Simulation summary

With HISS, we obtain for Zr₃N₄ [#166] a calculated band gap of 2.41 eV. In experiments on Zr3N4 (cubic (c-Zr3N4), I-43d), the band gap is 1.6 eV.

Calculations on AlBaSiF [#129] with HSE12+SOC (remark: doubtful: the k-mesh, or the interpolation on it, may be too coarse) yield a calculated band gap of 0.23 eV.

Calculations on AlGaPSb(010) [#8] (8.2 Å film) with HISS yield a calculated band gap of 1.86 eV.

Calculations on MgCaGe [#129] with HSE12s yield a calculated band gap of 0.43 eV.

With GAM, we obtain for Cd₂GeSe₄ [#42] a calculated band gap of 1.42 eV.

Calculations on Ga₂Pd₃Mg₃ [#63] with HSE12s yield a calculated band gap of 0.00 eV.

Calculations on Ga₂Pd₃Mn(110) [#123] (4.4 Å film) with PBEsol+DMFT yield a calculated band gap of 0.00 eV.

Calculations on GaCs₃F₆(112̄0) [#148] (6.7 Å film) with HISS+SOC yield a calculated band gap of 7.62 eV.